Crystal & Space group & System & Method & Remark & Result & experimental value \\
\hline
Ba3Cd2As4 & C2/m & (010) surface, 9.3 Å film & RPBE & - & ionization potential 2.58 eV & - \\
hexagonal NbAl(11-20) surface & No. 187 & 8.8 Å film & GGA-PBE & - & work function 3.76 eV & - \\
orthorhombic YSc$_{3}$InN$_{5}$ & No. 44 & - & GGA-PBEsol & without LO-TO splitting & highest zone-center phonon frequency 608 cm⁻¹ & - \\
CsCl-type AlRh & - & - & rVV10 & doubtful & density of states within about 0.4 eV of the Fermi level 0.305 states/eV per atom & - \\
hexagonal boron nitride (BN) & No. 187 & 2D form, 1 layer & DFT-LDA & - & ionization potential 6.11 eV & - \\
tetragonal ordered Ga$_{0.8}$Al$_{0.2}$N & No. 82 & selenium incorporated on the nitrogen sublattice (Se$_{N}$) (next to 4 Ga), 1 in 15 & r²SCAN+D3(BJ) & - & calculated widest gap near the Fermi level 2.413 eV; calculated gap between filled and empty levels 0.000 eV & Ga0.8Al0.2N (alloy, P63mc): optical gap = 3.88 eV (film, n-type, on sapphire, from transmission cut-off near 320 nm, nominal composition, optical transmission) \\
trigonal HfTi$_{4}$VN$_{6}$ & No. 156 & oxygen incorporated on the nitrogen sublattice (O$_{N}$) (site 2 of 6), 16.7% O & r²SCAN & - & density of states within about 0.4 eV of the Fermi level 0.470 states/eV per atom & - \\
hcp palladium(0001) surface & - & 4.6 Å film & PW91 & - & density of states within about 0.2 eV of the Fermi level 2.334 states/eV per atom & - \\
trigonal Sn$_{2}$SiGe$_{3}$ & No. 156 & - & BLYP & doubtful: it includes the strain energy of another functional's geometry & formation energy 0.13 eV per atom & - \\
wolfram (W) & - & thin (110)-oriented layer, about 9 Å thick, with In for the outermost W & DFT-LDA & - & density of states within about 0.2 eV of the Fermi level 0.813 states/eV per atom & - \\
Cu & Fm-3m & (110) surface, 11.3 Å film & LDA (VWN) & - & calculated band gap 0.00 eV & bulk Cu (Fm-3m): band gap = 0 eV (a metal, no gap) \\
rhombohedral LuScNi$_{2}$Sb$_{2}$(11-20) surface & No. 160 & 8.6 Å film & r²SCAN & - & ionization potential 3.74 eV & - \\
orthorhombic K$_{5}$RbS$_{6}$ & No. 38 & neutral interstitial oxygen atom (O$_{i}$), 36-atom cell, from the pure elements & PBE+D3 & doubtful: it includes the strain energy of another functional's geometry & formation energy -1.44 eV & - \\
trigonal NbWS$_{2}$Se$_{2}$ & No. 156 & - & GFN1-xTB (tight binding) & - & density of states within about 0.4 eV of the Fermi level 0.522 states/eV per atom & - \\
trigonal Si$_{3}$Ge$_{2}$Sn & No. 156 & - & GGA-PBEsol & - & elastic constant C33 149.7 GPa; elastic constant C44 39.75 GPa & - \\
GeSi5N8 & Pm & neutral N interstitial, 28-atom cell & GGA-PBE & - & largest shift of a host atom 0.843 Å & - \\
ScGaN2 & P3m1 & (11-20) surface, 10.1 Å film & GGA-PBE & - & calculated band gap 2.03 eV & - \\
type-VIII clathrate elemental silicon & - & substitutional phosphorus dopant (P$_{Si}$) (site 2 of 4), 4.35% P & SCAN & doubtful & net spin moment of the cell 0.000 μB; largest spin moment on one atom 0.000 μB & - \\
cubic K$_{2}$NbSbO$_{6}$ & No. 225 & - & GGA-PBE & - & lattice constant a 8.039 Å & - \\
TiSSe & - & Te substituting for S in a sheet, 1 in 12 & GGA-PBEsol & - & substitution energy 1.12 eV & - \\
monoclinic BiSbS$_{3}$ & No. 8 & - & DFT-LDA & - & calculated band gap 0.45 eV & - \\
hexagonal Hf$_{5}$Ga$_{3}$ & No. 193 & niobium incorporated on the hafnium sublattice (Nb$_{Hf}$) (15-fold site), 10% Nb & GGA-PBE & - & lattice constant a 8.003 Å; lattice constant c 5.658 Å; mean distance from the doped site to its 15 nearest neighbours 3.230 Å; change in volume per atom -1.507 % & - \\
monoclinic ordered PtS$_{0.5}$Se$_{1.5}$ & No. 12 & - & PBE+D3(BJ) & - & mean spacing of the layers 9.583 Å & - \\
Cs2TeBr5Cl & I4mm & - & r²SCAN & doubtful: it includes the strain energy of another functional's geometry & energy of mixing from Cs2TeCl6 and Cs2TeBr6 in the Fm-3m structure 2.204 meV/atom & - \\